Cu2ScSe3 (space group C2/m)
functional: r2SCAN
elastic constant (C46): 3.7 GPa

FeTa2S5 (space group Cmcm)
functional: r2SCAN+rVV10
largest spin moment within a sphere: 1.98 μB

monoclinic C6H4N2O2S3 (space group No. 14)
functional: r2SCAN+rVV10
mean Bader basin volume (C): 10.7 Å³
mean Bader basin volume (H): 6.1 Å³
mean Bader basin volume (O): 17.9 Å³
mean Bader basin volume (N): 16.9 Å³
mean Bader basin volume (S): 17.5 Å³

monoclinic Li5Si2As4 (space group No. 12)
functional: r2SCAN
plasma frequency: 2.91 eV
rms Fermi velocity: 9.51 ×10⁵ m/s
resistivity times mean free path: 55.1 ×10⁻¹⁶ Ω m²
lowest plasma frequency: 0.15 eV
highest plasma frequency: 5.02 eV
resistivity times mean free path along best axis: 18.5 ×10⁻¹⁶ Ω m²

monoclinic Tl2PtBr4Cl2 (space group No. 12)
functional: r2SCAN+rVV10
energy above hull: 2 meV/atom
cohesive energy: 2.96 eV/atom
density: 6.55 g/cm³
formation energy with spin-orbit coupling: -0.766 eV/atom

trigonal BaVTeO6 (space group No. 163)
functional: r2SCAN shifted to the HSE06 gap
refractive index at long wavelengths: 1.91
electronic permittivity: 3.63
refractive index at 589 nm: 1.95
birefringence at long wavelengths: 0.100
birefringence at 589 nm: 0.125
Abbe number: 24

orthorhombic MgZr2 (space group No. 63)
functional: r2SCAN
mean Bader basin volume (Mg): 9.4 Å³
mean Bader basin volume (Zr): 29.9 Å³

trigonal MgTiWO6 (space group No. 163)
functional: r2SCAN with spin–orbit coupling
valence spin splitting: 0.00 meV
valence spin splitting coefficient α: 0.00 eV Å
conduction spin splitting: 0.00 meV
conduction spin splitting coefficient α: 0.00 eV Å